First-principles data

Compound	Symmetry	Functional	Calculated electronic band gap [eV]
In2PBi	#156	r²SCAN	0.00